Crystal & Symmetry & System & Functional & Remark & Surface energy [J/m²] \\
\hline
delafossite PdCoO2 & R-3m & (10-10) surface, 5.0 Å film & PBE & - & 1.43 \\
InGaO3(0001) slab & R-3, No. 148 & film 19.1 angstroms in thickness & PBEsol & doubtful: it includes the strain energy of another functional's geometry & 1.15 \\
RuNi(100) slab & C2/m, No. 12 & film 16.7 angstroms in thickness & PBEsol & doubtful: it includes the strain energy of another functional's geometry & 2.65 \\
Zr2CO(10-10) slab & R-3m, No. 166 & film 5.7 angstroms in thickness & SevenNet-0 (machine-learned potential) & - & 2.10 \\